Q: What does LDA give for monoclinic BaSrCaB2O6 [Cm, no. 8] (remark: doubtful)?
A: The orientationally averaged effective hole mass (harmonic average) is 1.652 m_0.

Q: What does AM05 give for Sc3Al [I4/mmm] (on the lattice of Sc3Ga)?
A: The DOS within ~0.2 eV of EF is 1.194 states/eV per atom and the mean Fermi speed is 1.961 10⁵ m/s.

Q: What does PET-OMat-S (machine-learned potential) give for monoclinic Ca2Mn2Ge2C [C2/m, no. 12] (remark: without LO-TO splitting)?
A: The highest optical phonon frequency at Γ is 623 cm⁻¹.

Task: estimate the r2SCAN-L result for γ-TiCu [P4/nmm] (-3% biaxial strain in the (110) plane).
Answer: DOS within ~0.2 eV of EF 0.572 states/eV per atom, mean Fermi speed 3.944 10⁵ m/s, ΔE vs. the undeformed cell 25.68 meV/atom and mean in-plane normal stress in the tension-positive convention -9.916 GPa